* bare Si(001)-2×1 surface, neutral As atom on Si's site, 2.36 nm² cell: r2SCAN+rVV10 (remark: this method missed its lab check) segregation energy from the ninth atomic layer to the sixth atomic layer (negative if favourable) -0.12 eV
* bare Ge(001)-2×1 surface, neutral Ga atom on Ge's site, 1.28 nm² cell: HSE06-D3(BJ)//r2SCAN+rVV10 (remark: r2SCAN+rVV10 missed its lab check; may include the trapping of the dopant's carrier) segregation energy from the ninth atomic layer to the sixth atomic layer (negative if favourable) -0.02 eV
* H-terminated Si(001)-(2×1), neutral Sn atom on Si's site, 2.36 nm² cell: r2SCAN+rVV10 (remark: this method missed its lab check) segregation energy from the ninth atomic layer to the sixth atomic layer (negative if favourable) -0.01 eV
* H-covered Si(001)-2×1, strained by −3.0% in its plane, neutral C atom on Si's site, 2.22 nm² cell: HSE06-D3(BJ)//r2SCAN+rVV10 (remark: r2SCAN+rVV10 missed its lab check) segregation energy from the ninth atomic layer to the sixth atomic layer (negative if favourable) -0.04 eV
* clean Si(001)-2×1 with −1.5% in-plane biaxial strain, neutral Ge atom on Si's site, 2.29 nm² cell: HSE06-D3(BJ)//r2SCAN+rVV10 (remark: r2SCAN+rVV10 missed its lab check) segregation energy from the ninth atomic layer to the sixth atomic layer (negative if favourable) 0.00 eV
* clean Ge(001)-2×1, neutral P atom on Ge's site, 1.28 nm² cell: r2SCAN+rVV10 (remark: this method missed its lab check) segregation energy from the ninth atomic layer to the sixth atomic layer (negative if favourable) -0.18 eV
* biaxially strained H-passivated Si(001)-2×1 (ε = −3.0%), neutral Pb atom on Si's site, 2.22 nm² cell: RPBE//r2SCAN+rVV10 (remark: r2SCAN+rVV10 missed its lab check) segregation energy from the ninth atomic layer to the sixth atomic layer (negative if favourable) -0.03 eV
* bare Si(001)-2×1 surface, neutral Sb atom on Si's site, 2.36 nm² cell: RPBE//r2SCAN+rVV10 (remark: r2SCAN+rVV10 missed its lab check) segregation energy from the ninth atomic layer to the sixth atomic layer (negative if favourable) -0.12 eV
* Cl-terminated Ge(001)-(2×1), neutral B atom on Ge's site, 1.28 nm² cell: rev-vdW-DF2//r2SCAN+rVV10 (remark: r2SCAN+rVV10 missed its lab check) segregation energy from the ninth atomic layer to the sixth atomic layer (negative if favourable) -0.01 eV, segregation energy from the ninth atomic layer to the top atomic layer, with that site's Cl gone to the gas as ½ Cl2 (negative if favourable) 2.33 eV
* Cl-terminated Si(001)-(2×1), neutral Al atom on Si's site, 2.36 nm² cell: RPBE//r2SCAN+rVV10 (remark: r2SCAN+rVV10 missed its lab check) segregation energy from the ninth atomic layer to the sixth atomic layer (negative if favourable) -0.03 eV, segregation energy from the ninth atomic layer to the top atomic layer, with that site's Cl gone to the gas as ½ Cl2 (negative if favourable) 1.12 eV
* bare Ge(001)-2×1 surface, neutral Sb atom on Ge's site, 1.28 nm² cell: HSE06-D3(BJ)//r2SCAN+rVV10 (remark: r2SCAN+rVV10 missed its lab check) segregation energy from the ninth atomic layer to the sixth atomic layer (negative if favourable) -0.20 eV
* H-terminated Ge(001)-(2×1), neutral C atom on Ge's site, 1.28 nm² cell: HSE06-D3(BJ)//r2SCAN+rVV10 (remark: r2SCAN+rVV10 missed its lab check) segregation energy from the ninth atomic layer to the sixth atomic layer (negative if favourable) -0.03 eV